{"formula": "MoRu", "sg": "Pm-3m", "xc": "PBEsol+DMFT", "maximum long-time d-shell magnetic moment in the paramagnetic phase [μB]": 0.363, "max. d-shell μ_inst [μB]": 1.824, "quasiparticle mass enhancement 1/Z": 1.351}
{"formula": "TiMnSb", "sg": "P4/nmm", "case": "+2.25% shear strain between [001] and [100]", "xc": "PBEsol+DMFT", "maximum long-time d-shell magnetic moment in the paramagnetic phase [μB]": 0.302, "max. d-shell μ_inst [μB]": 1.964, "quasiparticle mass enhancement 1/Z": 1.369}
{"formula": "molybdenum oxydibromide", "sg": "C2/m", "case": "(100) in-plane biaxial strain of +1.2%", "xc": "PBEsol+DMFT", "maximum long-time d-shell magnetic moment in the paramagnetic phase [μB]": 0.270, "max. d-shell μ_inst [μB]": 1.727, "quasiparticle mass enhancement 1/Z": 1.298}
{"formula": "WTi2IrO8", "sg": "Cmm2", "case": "10 GPa", "xc": "PBEsol+DMFT", "maximum long-time d-shell magnetic moment in the paramagnetic phase [μB]": 0.033, "max. d-shell μ_inst [μB]": 1.190, "quasiparticle mass enhancement 1/Z": 1.020}
{"formula": "Sr2CuFeO3S", "sg": "P4/nmm", "xc": "PBEsol+DMFT", "maximum long-time d-shell magnetic moment in the paramagnetic phase [μB]": 4.623, "max. d-shell μ_inst [μB]": 4.657}
{"formula": "V4N", "sg": "Pm-3m", "xc": "PBEsol+DMFT", "maximum long-time d-shell magnetic moment in the paramagnetic phase [μB]": 0.436, "max. d-shell μ_inst [μB]": 2.010, "quasiparticle mass enhancement 1/Z": 1.393}
{"formula": "MnRu2Li", "sg": "R-3m", "case": "9 GPa", "xc": "PBEsol+DMFT", "maximum long-time d-shell magnetic moment in the paramagnetic phase [μB]": 1.179, "max. d-shell μ_inst [μB]": 2.302, "quasiparticle mass enhancement 1/Z": 1.927}
{"formula": "NaMnPO5", "sg": "P-1", "xc": "PBEsol+DMFT", "maximum long-time d-shell magnetic moment in the paramagnetic phase [μB]": 2.882, "max. d-shell μ_inst [μB]": 3.081}